Q: What does r2SCAN ΔSCF on r2SCAN+rVV10 geometries give for a surface Rh atom (bonded to 9 Rh, and to N of the adsorbate; 0.1 Å above the adsorbate-free surface's top heavy atom; one of 2 alike) beside intact adsorbed SiH(NMe2)3 on clean Rh(111) surface (coverage 1.01 per nm²) (remark: its lab check passed, but had no case like this; partly dissociated, with a bond stretched by over 18%; at best metastable, as a reacted form is lower)?
A: The core-level Rh 3d5/2 binding energy (from the Fermi level, calibrated to one measured line) is 307.22 eV, the core-level Rh 3d5/2 binding-energy shift (relative to the substrate's own line) is 0.00 eV, the initial-state part of the Rh 3d5/2 shift (relative to the substrate's own line) is -0.21 eV and the final-state (screening) part of the Rh 3d5/2 shift (relative to the substrate's own line) is 0.21 eV.